Computed values

Calculations on Al3LiSb2Te2 in P-4m2 with r2SCAN+rVV10 yield an enthalpy of formation of -0.52 eV atom⁻¹.
With r2SCAN meta-GGA, we obtain for Re2SbO6 in C2/c an enthalpy of formation of -1.62 eV atom⁻¹.